Simulation summary

[r2SCAN molecular dynamics] (110) surface of tungsten, initially bare, with 1.2 hydrogen atoms added per square nanometer, recoil ejection of W from the surface, W given 11.1 eV along the outward surface normal, 10 W-W and 1 W-H bonds to the rest of the surface, Δz = 1.10 Å below the highest atom, 0.85 nm² cell, 0 K, single run: instantaneous Ek of W in the surface-normal direction at 164.27 fs = 1.26 eV, instantaneous Ek of W in the surface-normal direction at 211.48 fs = 0.85 eV, instantaneous Ek of W in the surface-normal direction at 267.52 fs = 0.67 eV